DFT results

rev-vdW-DF2 predicts that SiHI2 adsorbed on Co/Si-terminated CoSi(100) precovered with 3.2 Me-amd per nm² (1.56 nm² cell, Me-amd: N,N'-dimethylacetamidinate) (remark: the layer has a lower arrangement that the search missed) has a smallest bond length between Si of the adsorbate and Co of the surface of 2.20 Å, a r_max(I–Si), adsorbate-internal bonds of 2.70 Å and a Si-H bond length of the adsorbed species of 1.50 Å.